Simulation summary

r2SCAN+U predicts that CuK₆Si₂O₈ (P1̄, no. 2) has a K 3p orbital occupancy per atom of 6.0, a K 3p-band center vs. VBM (occupied states) of -12.66 eV, a Cu 3d orbital occupancy per atom of 9.3, a Cu 3d-band center vs. VBM (occupied states) of -3.71 eV, a Si 3p orbital occupancy per atom of 0.9 and a Si 3p-band center vs. VBM (occupied states) of -3.68 eV.
r2SCAN gives KHf₂P₃O₁₂ (R3̄c, no. 167) a K 3p orbital occupancy per atom of 6.0, a K 3p-band center vs. VBM (occupied states) of -11.15 eV, a Hf 5d orbital occupancy per atom of 1.7, a Hf 5d-band center vs. VBM (occupied states) of -4.00 eV, a P 3p orbital occupancy per atom of 1.0 and a P 3p-band center vs. VBM (occupied states) of -5.10 eV.
r2SCAN+U predicts that NpInCl₅ (C2/c, no. 15) has an In 5s orbital occupancy per atom of 1.9, an In 5s-band center vs. VBM (occupied states) of -1.71 eV, an In 5p orbital occupancy per atom of 0.6, a Np 6d orbital occupancy per atom of 2.1, a Np 5f orbital occupancy per atom of 3.8 and a Np 5f-band center vs. VBM (occupied states) of -1.60 eV.
r2SCAN+U predicts that Mn₃La₂Sb₃O₁₄ (C2/m, no. 12) has a Sb 5s orbital occupancy per atom of 0.7, a Sb 5s-band center vs. VBM (occupied states) of -9.58 eV, a Sb 5p orbital occupancy per atom of 1.1, a Sb 5p-band center vs. VBM (occupied states) of -6.33 eV, an O 2p orbital occupancy per atom of 5.0 and an O 2p-band center vs. VBM (occupied states) of -3.76 eV.